| compound | system | method | remark | result |
|---|---|---|---|---|
| amorphous indium gallium zinc oxide with an atomic ratio of In:Ga:Zn = 3:1:2 | metal atom (of those within 4 Å) whose 1s level changes most at interstitial H (charge +1) | r2SCAN ΔSCF | not checked against measurements; a learned potential made the glass; some sites include a lasting rearrangement of the glass | scatter (1σ) of the core-level Zn 2p binding-energy shift (over 11 sites where that is Zn) 0.34 eV |
| amorphous In-Zn-O with In:Zn = 1:3 | nearest metal to an H on metal at an O vacancy holding one H (charge +1) | r2SCAN ΔSCF | not checked against measurements; a learned potential made the glass; some sites aren't minima in HSE06; some sites include a lasting rearrangement of the glass | scatter (1σ) of the core-level Zn 2p binding-energy shift (over 20 sites where that is Zn) 0.22 eV |
| amorphous indium gallium zinc oxide with an atomic ratio of In:Ga:Zn = 3:1:1 | metal atom (of those within 4 Å) whose 1s level changes most at interstitial H (charge +1) | HSE06 ΔSCF on r2SCAN geometries | not checked against measurements; a learned potential made the glass; some sites include a lasting rearrangement of the glass | scatter (1σ) of the core-level Zn 2p binding-energy shift (over 6 sites where that is Zn) 0.11 eV |
| amorphous In-Zn-O with In:Zn = 1:2 | nearest metal to an H on metal at an O vacancy holding one H (charge -1; with two electrons trapped on metals) | r2SCAN ΔSCF | not checked against measurements; a learned potential made the glass; most sites may ionize in a larger cell; some sites include a lasting rearrangement of the glass; most sites are probably less stable than at charge +1 | scatter (1σ) of the core-level Zn 2p binding-energy shift (over 23 sites where that is Zn) 0.19 eV |